compound, space group, functional, mean atomic volume [Å³/atom]
Ni2ZrGe2, I4/mmm, r²SCAN, 15